Computed values

Q: What does r²SCAN+rVV10 give for the reaction N-H* + HfCl4 → N-HfCl3* + HCl at a full inhibitor layer of benzoic acid (bound by PhCOOH + NH2* → C7H5O2* + NH3; 4.3 per nm²), less one molecule per cell, on amorphous Si3N4 with 4.3×10¹⁴ cm⁻² NH2 and 4.3×10¹⁴ cm⁻² NH (1.16 nm² cell) (remark: one patch of a glass that a learned potential made; the slab has a lower form)?
A: The Bader atomic charge of the N atom taking part in the reaction, at the transition state is -2.14 e, the Bader atomic charge of the H atom taking part in the reaction, at the transition state is 0.35 e, the Bader atomic charge of the Hf atom taking part in the reaction, at the transition state is 2.51 e and the Bader atomic charge of the Cl atom taking part in the reaction, at the transition state is -0.40 e.